Computed values

Calculations on a Pt atom (in C8H13Pt; bonded to 3 C, and to Ge of the surface) of reacted Pt(MeCp)Me3 (split into C8H13Pt (on Ge and Si) and CH3 (on Si)) on buckled-dimer Si<sub>0.5</sub>Ge<sub>0.5</sub>(100)p(2×2) surface without adsorbates (coverage 0.82 per nm²) with r²SCAN ΔSCF on r²SCAN+rVV10 geometries (remark: not checked against measurements; one random arrangement of the alloy; other products may be lower; less sure for a transition metal in a compound) yield an initial-state part of the Pt 4f7/2 shift (relative to Pt bonded to 8 C in gaseous Pt(MeCp)Me3) of 0.97 eV.